Computed values

Task: estimate the ωB97M-V//ωB97X-D3(BJ) result for the unimolecular decomposition of the free SiHF2I cation to F + SiHFI⁺ (remark: not checked against measurements).
Answer: ΔE of dissociation at 0 K 4.39 eV

Q: What does ωB97M-V//ωB97X-D3(BJ) give for the gas-phase dissociation ZnMe(SMe)⁺ → ZnMe + SMe⁺ (remark: not checked against measurements)?
A: The ΔE of dissociation at 0 K is 4.04 eV.